Simulation summary

an O vacancy with added 2 F near the interface of amorphous Al2O3 on amorphous InGaZnO4 (1.4 Å into the amorphous Al2O3 from interface 2) was studied in r2SCAN meta-GGA (remark: one site in one model; a nearby site is lower; a lower state of another sort isn't counted; a lower structure may be missing; not checked against measurements), where its binding energy of 2 F relative to free atoms (positive = bound), with the Fermi level at the valence band maximum of amorphous InGaZnO4 equals 6.71 eV, its total energy gain from adding 2 free F atoms, with the Fermi level in the middle of the gap of amorphous InGaZnO4 equals 8.22 eV and its binding energy of 2 F relative to free atoms (positive = bound), with the Fermi level at the conduction band minimum of amorphous InGaZnO4 equals 9.73 eV.
an O vacancy with 2 added F near the a-SiO2/a-InGaZnO4 interface (model 2) (at a depth of 0.5 Å in amorphous InGaZnO4 from interface 2) was studied in HSE06 hybrid DFT (remark: one site in one model; not checked against measurements), where its E_b relative to 2 free F atoms (positive if bound), at fixed charge q = 0 equals 10.03 eV.